tetragonal intermetallic AuAg5(110) surface (space group P4/mmm) (8.1 Å thick film) was studied in GGA-PBEsol, where its workfunction equals 4.47 eV.
Within HSE, Ga substituting for Ti in ZrTiSe4 (space group P2/m) (1 in 4) is found to have an average DOS within approximately ±0.4 eV of the Fermi level of 0.202 states/eV per atom.
Within LDA, a substitutional Pb impurity at the Si site (PbSi) (4-fold site) in orthorhombic Ca2Ni4AlSi3 (calcium nickel aluminum silicide) (space group C222) (1 of 9 replaced) is found to have an average DOS within approximately ±0.4 eV of the Fermi level of 0.618 states/eV per atom.
A neutral H interstitial (H_i) in trigonal Ta2VO6 (tantalum vanadium oxide) (space group P-31m) (27-atom simulation cell, with respect to the elemental phases) was studied in TM (remark: doubtful: the cell isn't fully relaxed), where its E_f equals 0.73 eV.
Within PET-OMat-S (machine-learned potential), tetragonal Mg2Rh2Si (magnesium rhodium silicide) (space group P4/mbm) is found to have a Voigt–Reuss–Hill shear modulus of 41.67 GPa, an isotropic Young's modulus in the Voigt–Reuss–Hill (VRH) scheme of 111.7 GPa, an elastic tensor component C11 of 184.2 GPa, an elastic tensor component C12 of 155.4 GPa, an elastic tensor component C13 of 61.99 GPa and an elastic tensor component C33 of 156.5 GPa.
TlSe-type InGaSe2(100) surface (12.2 Å thick film) was studied in PBEsol+D3 (remark: doubtful), where its workfunction equals 5.04 eV.
orthorhombic intermetallic ScRh6Ga5(010) surface (space group Cmmm) (12.8 Å thick film) was studied in PET-OMat-S (machine-learned potential), where its surface energy σ equals 1.22 J/m^2.
Within HSE06+D3, trigonal GaAlSeS (space group P3m1) is found to have a calculated energy gap of 2.26 eV.